DFT results

Within r2SCAN+rVV10, trigonal Ag1 Bi4 Te7 (P-3m1, trigonal) is found to have a volume per atom of 32.9 Å^3/atom.
monoclinic Al1 Ba3 In2 (P2_1/c, monoclinic) was studied in r2SCAN, where its volume per atom equals 39.3 Å^3/atom.
Within r2SCAN+rVV10, hexagonal P1 Pt1 Rb1 (P-6m2, hexagonal) is found to have a volume per atom of 25.1 Å^3/atom.
orthorhombic Ba3 Bi3 Pt2 (Cmcm, orthorhombic) was studied in r2SCAN+rVV10, where its volume per atom equals 31.1 Å^3/atom.
tetragonal In1 P2 Pd7 Sb2 (I4/mmm, tetragonal) was studied in r2SCAN, where its volume per atom equals 18.6 Å^3/atom.
Within r2SCAN, orthorhombic O2 Sb1 Sr1 Te1 (Cmcm, orthorhombic) is found to have a volume per atom of 22.8 Å^3/atom.
HfRh7As2 (I4/mmm) was studied in r2SCAN, where its volume per atom equals 15.3 Å^3/atom.
Within r2SCAN+rVV10, monoclinic C12H16N3O2 (C2/c, monoclinic) is found to have a volume per atom of 8.5 Å^3/atom.
Within r2SCAN+rVV10, Ba2YMnTe5 (Cmc21) is found to have a volume per atom of 35.0 Å^3/atom.
Within r2SCAN+rVV10, orthorhombic Cl3 O1 V1 (Pnma, orthorhombic) is found to have a volume per atom of 24.7 Å^3/atom.
orthorhombic Pt1 Rh5 W2 (Amm2, orthorhombic) was studied in r2SCAN, where its volume per atom equals 14.2 Å^3/atom.
Within r2SCAN, MgHfIrPt (I-4m2) is found to have a volume per atom of 16.4 Å^3/atom.
Within r2SCAN, tetragonal Pd5 Te1 Y1 (P4/mmm, tetragonal) is found to have a volume per atom of 18.3 Å^3/atom.
Within r2SCAN+rVV10, tetragonal Ba1 Cu1 Se2 (P4/nmm, tetragonal) is found to have a volume per atom of 25.1 Å^3/atom.
Within r2SCAN, orthorhombic Ca1 Pd6 Sc5 (Cmmm, orthorhombic) is found to have a volume per atom of 18.4 Å^3/atom.
La2Pd3P4 (P-4m2) was studied in r2SCAN, where its volume per atom equals 19.0 Å^3/atom.
Within r2SCAN, tetragonal Pd4 Ta1 Ti1 (P4/mmm, tetragonal) is found to have a volume per atom of 15.5 Å^3/atom.
Within r2SCAN, orthorhombic Ac2 Al1 N3 (Cmce, orthorhombic) is found to have a volume per atom of 16.9 Å^3/atom.
Within r2SCAN, MgIrP (P-62m) is found to have a volume per atom of 14.6 Å^3/atom.
monoclinic Ag1 Gd1 O12 P4 (P2_1/c, monoclinic) was studied in r2SCAN, where its volume per atom equals 12.9 Å^3/atom.
tetragonal Mn3 Pd12 Rh1 (P4/mmm, tetragonal) was studied in r2SCAN, where its volume per atom equals 14.8 Å^3/atom.
triclinic Mn1 Nb4 O12 (P1, triclinic) was studied in r2SCAN+U, where its volume per atom equals 12.5 Å^3/atom.
Within r2SCAN, orthorhombic Ga6 Pd1 Rh5 (Immm, orthorhombic) is found to have a volume per atom of 13.7 Å^3/atom.
Within r2SCAN, monoclinic Ir1 Mo2 Ti8 (C2/m, monoclinic) is found to have a volume per atom of 16.1 Å^3/atom.